Computed values

the Hf-Ir compound Hf2Ir (space group I4/mmm) was studied in DFT (LDA), where its density of states N(E) averaged over approximately EF ± 0.2 eV equals 0.606 states/eV per atom and its Fermi-surface average of vF equals 4.068 10⁵ m/s.
The (110) surface of Sc5Co4Sn (space group P4/mmm) (8.7 Å film) was studied in HSE12s, where its density of states N(E) averaged over approximately EF ± 0.2 eV equals 0.444 states/eV per atom and its spin polarization near the Fermi level equals -16.34 %.
The (11-20) face of Ca-Mg compound Ca5Mg (space group P-6m2) (film thickness 3.8 Å) was studied in r2SCAN+D3(BJ)-ATM, where its density of states N(E) averaged over approximately EF ± 0.2 eV equals 1.301 states/eV per atom.
Within DFT-PBEsol, the (010) surface of V9W (space group P21/m) (6.3 Å film) is found to have a density of states N(E) averaged over approximately EF ± 0.2 eV of 1.472 states/eV per atom.
NbSn2S6 (space group P-31m) was studied in HSE06+D3(BJ), where its density of states N(E) averaged over approximately EF ± 0.2 eV equals 0.183 states/eV per atom.
A (110) slab of tungsten ruthenium silicide WRu2Si (roughly 8 angstroms thick, using the ordered phase's crystallographic axes, outermost ruthenium atoms replaced by iron) was studied in optPBE-vdW, where its density of states N(E) averaged over approximately EF ± 0.2 eV equals 0.905 states/eV per atom, its spin polarization near the Fermi level equals -35.96 % and its largest single-site spin moment (m_max) equals 1.496 μ_B.
Within r2SCAN+SOC, the (100) face of Ta-Mo compound Ta2Mo9 (space group P-1) (film thickness 15.5 Å) is found to have a density of states N(E) averaged over approximately EF ± 0.2 eV of 0.710 states/eV per atom.
Within DFT-r2SCAN, the (110) surface of Ti4TaAl5 (space group P2/m) (7.7 Å film) is found to have a density of states N(E) averaged over approximately EF ± 0.2 eV of 0.848 states/eV per atom.
Within DFT-r2SCAN, the Np-Ni-In compound Np2Ni2In (space group P4/mbm) (remark: not the ground state) is found to have a density of states N(E) averaged over approximately EF ± 0.2 eV of 1.044 states/eV per atom, a spin polarization near the Fermi level of 44.23 % and a largest single-site spin moment (m_max) of 3.666 μ_B.
Within DFT-PBEsol, the (010) surface of Ca3Ga4Al2 (space group C2/m) (8.8 Å film) is found to have a density of states N(E) averaged over approximately EF ± 0.2 eV of 0.622 states/eV per atom.
Within DFT-HSE06, the Ti4AuC2As(11-20) surface (space group P-6m2) (film thickness 4.6 Å) is found to have a density of states N(E) averaged over approximately EF ± 0.2 eV of 0.433 states/eV per atom.
The (110) face of Ca-La-Zn compound CaLa2Zn (space group P4mm) (film thickness 7.7 Å) was studied in DFT-HSE06, where its density of states N(E) averaged over approximately EF ± 0.2 eV equals 0.810 states/eV per atom.
Within r2SCAN+SOC, the (110) face of vanadium niobium tantalum carbide V2NbTa2C5 (space group I4/mmm) (film thickness 6.5 Å) is found to have a density of states N(E) averaged over approximately EF ± 0.2 eV of 0.457 states/eV per atom.
The (10-10) surface of ScAu2Zn2Ga (space group P-3m1) (11.6 Å film) was studied in r2SCAN+SOC, where its density of states N(E) averaged over approximately EF ± 0.2 eV equals 0.378 states/eV per atom.
NbSeTe (space group R3m) was studied in DFT (LDA), where its density of states N(E) averaged over approximately EF ± 0.2 eV equals 0.972 states/eV per atom and its Fermi-surface average of vF equals 2.223 10⁵ m/s.
The (101) face of Ru-Ni-Ga compound RuNi2Ga3 (space group P4/mmm) (film thickness 8.4 Å) was studied in r2SCAN+rVV10, where its density of states N(E) averaged over approximately EF ± 0.2 eV equals 0.506 states/eV per atom.